Calculated properties

At the RPBE//rev-vdW-DF2 level, iodine abstraction by the Si-terminated CoSi2(111) surface (SiIN(C(CH3)(NCH(CH3)2))(CH(CH3)2)* → SiN(C(CH3)(NCH(CH3)2))(CH(CH3)2)* + I*) shows a barrier height from the adsorbed reactant to the transition state of 0.63 eV.
At the optB88-vdW//r2SCAN+rVV10 level, the reaction BuSH → SBu* + H* (by S-H scission; BuSH = butanethiol) on hydroxylated monoclinic ZrO2(-111) facet bearing 4.5 bridging OH groups per square nanometer (simulation cell cross-section 1.33 nm²) (remark: r2SCAN+rVV10 missed its lab check on barriers) shows a transition-state energy referenced to the reactants at infinite separation of -0.96 eV.
At the B2GP-PLYP-D3(BJ)//ωB97X-D3(BJ) level, the gas-phase dissociative electron attachment e⁻ + NiCl2(SMe2) → NiCl(SMe2)⁻ + Cl (remark: not checked against measurements; the double hybrid and the other functionals disagree) shows a 0 K thermochemical limit for the reaction of 0.60 eV.
According to optB88-vdW//rev-vdW-DF2, the elementary step SiH3N(C(CH3)(NCH3))(CH3)* → SiH3* + Me-amd* over Ni-terminated δ-Ni2Si(100) in the b < a < c setting (Me-amd: N,N'-dimethylacetamidinate) (remark: the same calculation in rev-vdW-DF2 missed its lab check; it probably has a faster way to split; only an estimate, as no saddle converged) has a barrier height from the adsorbed reactant to the transition state of 0.78 eV and an apparent activation barrier, referenced to the gas-phase reactant of -1.95 eV.
At the RPBE on rescaled r2SCAN geometries level, O bound to the Si vacancy in Si2Ti [Fddd] (O with 1 Si and 2 Ti neighbors) (remark: not checked against measurements) shows an interstitial O–vacancy binding energy without zero-point correction (positive = attractive) of 1.93 eV and an Eb(O–vacancy) for interstitial O (positive = bound, incl. r²SCAN ZPE) of 1.93 eV.
According to PBEsol on r2SCAN geometries, a neutral N vacancy in HfN [Fm-3m] (remark: not checked against measurements) has a defect formation energy with N2 as the reference of 3.40 eV.
At the rev-vdW-DF2 level, *MoO2Cl2 → *MoO2Cl + *Cl over Mo(321) (remark: this method missed its lab check; it probably has a faster way to split; no saddle, as the path falls straight to the products) shows an Ea along the proposed path (from the adsorbed reactant) of 0.20 eV and an apparent activation energy along the proposed path, relative to the reactant in the gas phase of -5.97 eV.
At the RPBE//rev-vdW-DF2 level, the surface reaction CH3C(CH)OH(ads) + O(ads) → CH3C(C)OH(ads) + OH(ads) on Ru(0001) shows an activation barrier with respect to the separately adsorbed reactants of 1.13 eV.
At the ωB97M-V without VV10//ωB97X-D3(BJ) level, gaseous GeMeI2 (name: diiodo(methyl)germanium) (remark: not checked against measurements) shows a mean static electronic polarisability of 18.1 Å^3.
According to HSE06 on r2SCAN geometries, an In atom (bonded to 5 O; 2.93 Å from the defect) at interstitial H (charge -1; as a hydroxyl; nearest metals Zn at 2.3 Å, Zn at 2.5 Å, In at 2.7 Å, In at 2.9 Å and In at 2.9 Å) in amorphous oxide of In and Zn in the atomic ratio 2:1 (remark: such values missed their lab check, which had only other elements; a learned potential made the glass; it may ionize in a larger cell; metals trap two of the electrons, and in HSE06 such forms are almost never as stable as charge +1; includes a lasting rearrangement of the glass) has a ¹¹⁵In quadrupolar coupling constant C_Q of 203 MHz.
According to one-shot HSE06 on r2SCAN+rVV10 orbitals and geometries, a substrate-free film of 8 cation layers cut parallel to (100) from crystalline SnO2 of the α-PbO2 structure type (Pbcn) (indexing cell: 4.7 × 5.7 × 5.2 Å, adsorbates: none) (remark: this method missed its lab check; the k-mesh can miss a band edge) has an ionization energy from the bulk VBM averaged over both surfaces of 9.75 eV.
According to RPBE//rev-vdW-DF2, Al(CH3) adsorbed on Ni(111) (cell cross-section 0.85 nm^2) (remark: not checked against measurements) has an average formation energy per adsorbate with respect to solid Al, CH4 gas and H2 gas, 9.4 adsorbates/nm² of -0.05 eV and an average formation energy per adsorbate with respect to solid Al, CH4 gas and H2 gas, 10.6 adsorbates/nm² of 0.15 eV.
According to DFT (r2SCAN), the carbon–hydrogen complex (C_i–H_i) in 4H-CSi (4H polytype, charge 0, Cs symmetry, local vibrational mode: the 2nd highest of 7, a bend or wag of H across its bond to C) has a fraction of the mode's kinetic energy localized on the defect's H atom of 0.73, a squared amplitude of the mode's normalized mass-weighted eigenvector on one C atom 1.40 Å from the defect's C of 0.22, a fraction of the mode's kinetic energy localized on the defect's C atom of 0.04 and an angle of the mode eigenvector to the crystallographic c axis at the defect's hydrogen atom of 51 °.
At the r2SCAN+rVV10//rev-vdW-DF2 level, CHCCHCHCHC adsorbed on Cu(111) (remark: the same calculation in rev-vdW-DF2 missed its lab check) shows a ΔEf [CH4(g)/H2(g) reference] of 9.25 eV.
According to DFT (r2SCAN), B on Ga's site in zinc-blende GaSb [F-43m] (neutral) has a radial distance R of the 4 nearest Sb atoms from B of 2.37 Å and a B–Sb stretching force constant for the 4 nearest Sb neighbors of 4.2 eV/Å².
According to HSE06 (partly with r2SCAN force constants) + T-matrix and Boltzmann transport, a substitutional sodium impurity at the zinc site (NaZn) in GaInO4Zn [R3m] (ordered approximant, net defect charge -1 e, 1×10²⁶ defects/m³, e-ph scattering omitted) (remark: the same calculation in r2SCAN missed its lab check on dopants that give free carriers; the defect's scattering is probably a little low; the change in the bonds probably reaches beyond the atoms calculated; the real, disordered material conducts heat much less well) has an in-plane (⊥ c) lattice thermal conductivity at 300 K of 25.8 W m⁻¹ K⁻¹ and a c-axis lattice thermal conductivity κL at 300 K of 18.6 W m⁻¹ K⁻¹.